DFT results

Formula & Symmetry & Functional & Remark & Excess enthalpy over a mechanical mixture of Pnnm Cu$_{2}$InAlO$_{4}$ and Pnnm Cu$_{2}$GaAlO$_{4}$ [meV/atom] \\
\hline
Cu4InGaAl2O8 & P2/m & revPBE & doubtful: it includes the strain energy of another functional's geometry & 10.55 \\